{"compound": "monoclinic HfO2", "system": "complex of a substitutional aluminum impurity at the hafnium site and a substitutional aluminum impurity at the hafnium site, spin-polarized, total moment 1 μB at charge state -1 and 0 μB at charge state -2, not the lowest-energy structure but a metastable one at charge state -1", "method": "hybrid DFT (HSE06)", "remark": "one charge is never the lowest (negative U); the host also self-traps holes; such energies were too low in their lab check", "vertical photoionisation energy for hole release from charge state -1 [eV]": 2.73}
{"compound": "Si(100)(2×1)-F, one F atop each dimer atom", "system": "etch step Cl(g) → Cl (on its neighbour Si), with none of the surface's bonds parted (the first reaction of Cl• near the Si-Si back bond of (*Si)2SiF2; once the site has reacted with 1 F2), 1.18 nm² supercell", "method": "r2SCAN+rVV10", "remark": "the path was followed in a higher electronic state", "new Si–Cl bond length in the product [Å]": 2.26}
{"compound": "SiH3(NiPr2)/Cu2O(111), clean surface", "system": "coverage 0.81 per nm², reacted: split into SiC6H16N (on Cu and O) and H (on Cu), 1 Si-H bond opened", "method": "rev-vdW-DF2//r2SCAN+rVV10", "remark": "not checked against measurements; other products may be lower", "energy of reactive adsorption from the gas phase, negative for exothermic adsorption [eV]": -2.15}
{"compound": "the reaction CHCC(O)CHCHCC* → CHCCCHCHCC* + O* on Rh(100)", "method": "optB88-vdW//rev-vdW-DF2", "remark": "the same calculation in rev-vdW-DF2 missed its lab check", "intrinsic activation energy of the surface step, from the adsorbed reactant [eV]": 1.18}
{"compound": "hydroxylated α-Al2O3(1-102), with 4.1 terminal OH and 4.1 bridging OH per nm², after adsorbing 1.6 HF per nm²", "system": "removal of one surface atom as H2O(g), 1.22 nm² cell", "method": "r2SCAN+rVV10", "remark": "not checked against measurements; an upper bound; the starting surface has a lower form", "E_rem, lowest value among the sites found, any ligands sourced from the surface [eV]": 1.86}
{"compound": "tetragonal O2Ti", "space_group": "I41/amd, tetragonal", "system": "anatase structure, uniaxial tension along [100], all other stress components relaxed", "method": "DFT (r2SCAN)", "smallest Christoffel matrix eigenvalue ρv² over all directions at 2.5% tensile strain [GPa]": 39.5}
{"compound": "galena (PbS)", "space_group": "Fm-3m", "system": "K on Pb's site", "method": "hybrid DFT (HSE06)", "d_min(K–S), q = -1 [Å]": 3.08, "Δr(K) from the lattice site, q = -1 [Å]": 0.00}
{"compound": "hydrolytic cleavage of the aluminum–nitrogen bond of the AlN model compound AlCl2(H2O)-NHAl(OH)2(H2O) by H2O in an aqueous medium", "system": "hydrolysis in pure water, 3 additional explicit water molecules", "method": "PBE0-D3(BJ)/SMD//B3LYP-D4", "remark": "this method missed its lab check; the metal has fewer neighbors than in many solids, so may react far more easily than its film; the metal may hold too few waters; ωB97M-V's barriers on metals are below measured ones; forms with a further bridge, which can be much lower, were left out", "Gibbs energy of activation at 25 °C taken as the largest increase from the reactants or any preceding minimum [kJ mol⁻¹]": 61.4, "log10 of the Eyring rate constant per bond (s⁻¹) in pure water at 25 °C": 2.0}
{"compound": "Si3Ge (P-4m2) with Pb on 1.04% of the Si sites (3.8×10²⁰ cm⁻³)", "system": "ordered alloy, periodic array of neutral dopants, site beside 2 Si and 2 Ge, at the undoped r2SCAN lattice, site symmetry mm2", "method": "DFT (r2SCAN)", "remark": "not checked against measurements; another form is close in energy, and other methods may prefer it", "relative change in lattice parameter c on relaxing the cell [%]": 0.192, "strain normal to the c axis if the cell were allowed to relax [%]": 0.191, "fractional lattice constant change divided by dopant number density [Å^3]": 5.09, "theoretical energy gap change attributable purely to doping-induced lattice strain [eV]": 0.013}
{"compound": "low quartz (O2Si)", "system": "complex of a substitutional gallium impurity at the silicon site and a substitutional sulfur impurity at the oxygen site, charge +2, spin 1/2, about C1 symmetry, nucleus: O with 1 S at 1.58 Å and 1 Si at 1.74 Å, 1.58 Å from the atom with the most spin", "method": "PBEsol on HSE06 geometries", "isotropic ¹⁷O HFCC [MHz]": -9.86, "anisotropic ¹⁷O hyperfine coupling constant b (A∥ = a + 2b) [MHz]": -31.0, "¹⁷O C_Q [MHz]": -9.24, "site spin magnetisation (Voronoi-cell integration) [electrons]": 0.178}
{"compound": "wurtzite AlN", "space_group": "P63mc, hexagonal", "system": "substitutional chlorine impurity at the nitrogen site, total magnetic moment 0 μB for q = +2 and 1 μB for q = +1", "method": "DFT (r2SCAN)", "remark": "from an extrapolated curve; such values missed their lab check", "relaxation energy in charge state +1, from the equilibrium geometry of charge state +2 [eV]": 1.09, "electron–phonon coupling strength (Huang–Rhys factor) in charge state +1, from the geometry of charge state +2": 18}
{"compound": "aq. reaction forming Si(OH)4 plus TiF3Cl from HCl plus TiF3(OSi(OH)3)", "system": "non-ionized species at 1 mol·L⁻¹ in pure water, solvent not modeled explicitly", "method": "r2SCAN-D4/SMD//B3LYP-D4", "remark": "checked against only a few measurements", "ΔG at 25 °C [kJ mol⁻¹]": -5.1}
{"compound": "m-HfO2 (space group P21/c) with substitutional La at 12.5% and Si at 6.25% of cation sites plus charge-compensating vacancies at 3.12% of O sites", "system": "σ = 0, single SQS configuration, Hf26La4Si2O62", "method": "DFT-PBEsol", "remark": "not checked against measurements; a more distorted form of the stress-free monoclinic phase is lower", "energy referenced to the polar Pca21 structure [meV per formula unit]": 3.1}
{"compound": "β-Si3N4", "space_group": "P63/m", "system": "B on Si's site next to Mg on Si's site, charge 0, spin 1/2, about C1 symmetry, nucleus: Si with 4 N at 1.70 to 1.85 Å, 1.85 Å from the atom with the most spin", "method": "hybrid DFT (HSE06)", "remark": "the isotropic part lacks core polarization", "Si-29 contact hyperfine constant [MHz]": 22.7, "anisotropic ²⁹Si hyperfine constant b (A∥ = a + 2b) [MHz]": 0.70}
{"compound": "bare W(110)", "system": "F atom (bonded to W; F-W 1.84 Å; one of 2 alike) of intact adsorbed WF6, coverage 0.88 per nm²", "method": "r2SCAN on r2SCAN+rVV10 geometries", "remark": "at best metastable, as a reacted form is lower", "Bader charge on F in the ground state [e]": -0.58, "Bader charge of F with the core hole (hole charge included) [e]": 0.03, "adsorbate Bader electron gain in the core-hole state (overstates charge transfer)": 0.79}
{"compound": "MoI4 on Mo(110) with 3.6 preadsorbed C2H5 per nm²", "system": "supercell area of 1.12 nm²", "method": "r2SCAN+rVV10//rev-vdW-DF2", "remark": "the same calculation in rev-vdW-DF2 missed its lab check on clean surfaces; an adsorbed state may be short-lived; it may split as it lands", "surface binding energy of the adsorbate, E_b (negative if bound) [eV]": -5.46}
{"compound": "six-coordinated surface site of ScF3(100)", "system": "reaction ScBr3* → Sc vacancy + ScBr3(g) at a top Sc atom (originally bonded to 6 F), 1.62 nm² supercell", "method": "ωB97M-V//r2SCAN+rVV10", "remark": "not checked against measurements; a state may be metastable; includes a rearrangement of the surface; the vacancy's form may be peculiar to r2SCAN+rVV10", "ΔE_des of the etch product [eV]": 4.38}
{"compound": "reaction [Cd(C2H7O7P2)(H2O)4]⁺(aq) ⇌ [Cd(C2H6O7P2)(H2O)4](aq) + H⁺(aq)", "system": "ligand, in any protonation state: 1-hydroxyethane-1,1-diphosphonate", "method": "r2SCAN-D4/SMD//B3LYP-D4 with 12 explicit outer waters", "remark": "the same calculation in ωB97M-V/SMD missed its lab check; the method's mean absolute error on like measurements is 2.6 log units", "−log₁₀ K_a (T = 25 °C)": -4.1}
{"compound": "4H-SiC", "space_group": "P63mc", "system": "Mg on Si's site next to Ti on Si's site, 4H polytype, charge 0, C1 symmetry, local vibrational mode: the highest of 4, mostly of atoms other than the defect's Mg, in a phonon gap", "method": "DFT (r2SCAN)", "remark": "its lab check passed, but had no case like this; the ground state's spin is unsure", "harmonic wavenumber [cm-1]": 688, "harmonic frequency with ²⁶Mg replacing ²⁴Mg at the defect's Mg site [cm-1]": 685, "ω_harm (one ¹²C → ¹³C, 2.05 Å from defect Mg) [cm-1]": 672}
{"compound": "adsorbate-free GaP(110)", "system": "etch step *GaCl + HCl(g) → *GaCl-Cl + H (on 1 P), where Cl is shared with Ga (HCl splitting its H-Cl bond; once the site has reacted with 1 HCl), 1.25 nm² supercell", "method": "r2SCAN+rVV10", "remark": "the saddle covers only a later part of the step", "ΔZPE‡ (relative to the start of the reaction path) [eV]": 0.00, "ΔZPE of the transition state relative to the separated reactants [eV]": 0.07}
{"compound": "otherwise H-terminated Ge(110)", "system": "band of the bend of GeH bonded to three Ge (4 modes per cell) at the reacting site after the step B2H6(g) → BH3* + BH3(g) (at two bonded surface atoms (bare Ge and bare Ge)), 1.4 nm² surface cell", "method": "rev-vdW-DF2", "remark": "not checked against measurements; the product may have lower forms", "per-cell infrared absorption intensity for light polarized normal to the surface [km/mol]": 2.2}
{"compound": "rutile GeO2", "space_group": "P42/mnm", "system": "Ni on Ge's site, charge -2, spin 1, about D2h symmetry, nucleus: Ni with 6 O at 1.99 to 2.01 Å, part of the defect and with the most spin", "method": "PBEsol on HSE06 geometries", "remark": "not checked against measurements", "NQCC of ⁶¹Ni [MHz]": -4.57}
{"compound": "bare Pt(111)", "system": "etch step CF4(g) → CF3 (on 1 Pt) + F (on 1 Pt) (CF4 breaking its C-F bond), 1.07 nm² cell", "method": "r2SCAN+rVV10", "remark": "not checked against measurements; its electronic state is in doubt", "activation energy from the adsorbed state [eV]": 2.56, "TS energy relative to separated reactants [eV]": 2.29, "E_a,rev [eV]": 2.18, "overall barrier (largest rise from any state to a later one) [eV]": 2.56}
{"compound": "orthorhombic RhSi", "space_group": "Pnma, orthorhombic", "system": "substitutional lanthanum impurity at the silicon site, Δμ_i ≤ 0 and vacancy E_f ≥ 0 as the only bounds on the rich limits, no limits from other compounds", "method": "PBEsol on r2SCAN geometries", "remark": "not checked against measurements; may not be converged with the cell's size", "defect formation energy of dissolved La, Rh-rich chemical potentials, bulk La reference [eV]": 1.43, "defect formation energy of dissolved La, Si-rich chemical potentials, bulk La reference [eV]": 3.20}